DFT results

[hybrid DFT (HSE06)] oxygen vacancy in amorphous In–Ga–Zn–O (In:Ga:Zn = 2:3:1), site-averaged (3 sites), O site coordinated by 2 In + 2 Ga, E_F = E_CBM, reference ½O₂ (remark: a learned potential made the glass; not checked against measurements): defect formation energy, q = +2 = 3.68 eV
[HISS] In-site Mg near the a-HfO₂/a-In₃GaZn₂O₈ interface, 1.1 Å into the amorphous In3GaZn2O8 from interface 2, at a site bonded to 6 O, Fermi level at the VBM of amorphous In3GaZn2O8, against hcp Mg and tetragonal In (remark: one site in one model; not converged with the cell's size; a hybrid's energy for a metal is a doubtful reference; not checked against measurements): formation energy (q = +1) = -2.81 eV, formation energy (q = 0) = -0.56 eV